First-principles data

Ga2SeTeS (Cc) by BLYP (remark: doubtful: it includes the strain energy of another functional's geometry) → excess enthalpy over a mechanical mixture of Imm2 Ga2SeTe2 and Imm2 Ga2SeS2 18.92 meV/atom